collision-limit rate theory on PW6B95-D3(BJ)//ωB97X-D3(BJ) run on the gas-phase ligand exchange Ni(CH2CHCH2)Cp + Al(CH3)2Cl → NiCpCl + Al(CH2CHCH2)(CH3)2 (remark: not checked against measurements; no saddle was found, and the real rate may be far lower; one step's saddle wasn't found in DFT; needs a change of spin, so may be far slower) finished: upper limit of log10 of the reaction rate constant in cm³ per molecule per second (S = 1 pathway, 100 °C, P → ∞) = -19.6, upper limit of log10 of the reaction rate constant in cm³ per molecule per second (S = 1 pathway, 200 °C, P → ∞) = -17.2, upper limit of log10 of the reaction rate constant in cm³ per molecule per second (S = 1 pathway, 300 °C, P → ∞) = -15.7, upper limit of log10 of the reaction rate constant in cm³ per molecule per second (S = 1 pathway, 400 °C, P → ∞) = -14.6
collision-limit rate theory on r2SCAN-D4//ωB97X-D3(BJ) run on the gas-phase ligand exchange Al(CH3)2Cl + Zn(C2H5)2 → Al(C2H5)(CH3)Cl + Zn(C2H5)(CH3) (remark: not checked against measurements; no saddle was found, and the real rate may be far lower) finished: upper-bound log₁₀[k∞(100 °C)/(cm³ molec⁻¹ s⁻¹)] = -9.6, upper-bound log₁₀[k∞(200 °C)/(cm³ molec⁻¹ s⁻¹)] = -9.6, upper-bound log₁₀[k∞(300 °C)/(cm³ molec⁻¹ s⁻¹)] = -9.6, upper-bound log₁₀[k∞(400 °C)/(cm³ molec⁻¹ s⁻¹)] = -9.6